Computed values

| Compound | Symmetry | Functional | Remark | Result |
|---|---|---|---|---|
| Zr2Pt2GeSi | R3m | r2SCAN | - | hole effective mass mh* harmonically averaged over directions 0.407 m0 |
| HgAg2SiS4 | Pmn21 | r2SCAN | - | hole effective mass mh* harmonically averaged over directions 0.870 m0 |
| CsNa2BN2 | I4/mmm | r2SCAN | doubtful | hole effective mass mh* harmonically averaged over directions 2.844 m0 |
| K2SrI4 | C2/m | PBEsol | doubtful | hole effective mass mh* harmonically averaged over directions 1.498 m0 |
| BiVSr3O8 | R3m | TM | doubtful | hole effective mass mh* harmonically averaged over directions 4.609 m0 |
| MoZnN2 | P63/mmc | WC | doubtful: the gap is so narrow that the bands may be inverted | hole effective mass mh* harmonically averaged over directions 0.804 m0 |
| CsKLiBi | R3m | SCAN+rVV10 | doubtful: the gap is so narrow that the bands may be inverted | hole effective mass mh* harmonically averaged over directions 0.678 m0 |
| Cs3H2F | Immm | LDA | - | hole effective mass mh* harmonically averaged over directions 1.043 m0 |
| MoSeTe | Pm | rVV10 | - | hole effective mass mh* harmonically averaged over directions 1.314 m0; isotropic shear modulus μ (Hill approximation) 24.36 GPa; Young's modulus (Voigt–Reuss–Hill average) 61.11 GPa; Poisson's ratio from the Hill-averaged bulk and shear moduli 0.254 |
| AlNbO4 | P2/c | r2SCAN | doubtful | hole effective mass mh* harmonically averaged over directions 2.017 m0 |
| ordered Mg0.5Hg0.25Zn0.25Se0.25Te0.75 | Cm | r2SCAN | - | hole effective mass mh* harmonically averaged over directions 0.246 m0; largest normal-mode wavenumber at the simulation cell's Brillouin-zone center 289.7 1/cm; E_mix (ref. Mg3ZnSeTe3 and Hg3ZnSeTe3, both Cm) 18.48 meV atom⁻¹ |
| Cd2SrRb2O4 | C2/m | r2SCAN+D3(BJ) | doubtful | hole effective mass mh* harmonically averaged over directions 1.728 m0 |
| MnSr2SO6 | Fm-3m | PBEsol | not the ground state; doubtful | hole effective mass mh* harmonically averaged over directions 0.899 m0 |
| ZnSrAsH | P3m1 | WC | - | hole effective mass mh* harmonically averaged over directions 0.369 m0 |
| Ga2Te2Se | I41md | vdW-DF3-opt2 | - | hole effective mass mh* harmonically averaged over directions 0.255 m0 |
| Cu2ZnGeSe4 | I-4 | HSE06 | - | hole effective mass mh* harmonically averaged over directions 0.276 m0 |
| RhScLiSb | F-43m | r2SCAN | - | hole effective mass mh* harmonically averaged over directions 0.328 m0 |
| SnAg3NaSe4 | P-43m | SCAN | - | hole effective mass mh* harmonically averaged over directions 0.435 m0 |
| InCuMgS3 | Cm | PBEsol | doubtful | hole effective mass mh* harmonically averaged over directions 0.363 m0 |
| Na2SiP2 | Ibam | vdW-DF-C09 | - | hole effective mass mh* harmonically averaged over directions 1.113 m0 |
| B3N2P | I-4m2 | rev-vdW-DF2 | doubtful | hole effective mass mh* harmonically averaged over directions 0.297 m0 |
| ordered CdS0.75Te0.25 | Pm | LDA | doubtful: the gap is so narrow that the bands may be inverted | hole effective mass mh* harmonically averaged over directions 0.179 m0 |
| HgSnSeTe | P63mc | r2SCAN+rVV10 | - | hole effective mass mh* harmonically averaged over directions 0.312 m0 |
| ordered MgZr0.5Ti0.5O3 | C2/m | r2SCAN | - | hole effective mass mh* harmonically averaged over directions 1.123 m0 |